Q: What does r²SCAN+rVV10 give for the reaction [C2H3O2]* + Hf(NMe2)4 → NMe2* + [C2H3O2]Hf(NMe2)3* (Hf(NMe2)4 = tetrakis(dimethylamido)hafnium) at a full inhibitor layer of acetic acid (bound by AcOH + OH* → C2H3O2* + H2O; 4.5 per nm²), less one molecule per cell, on monoclinic ZrO2(-111), hydroxylated (4.5 bridging OH per nm²) (1.33 nm² supercell) (remark: not checked against measurements; an unconfirmed saddle)?
A: The ΔETS (vs. separated reactants) is 0.12 eV and the Ea from the adsorbed state is 1.21 eV.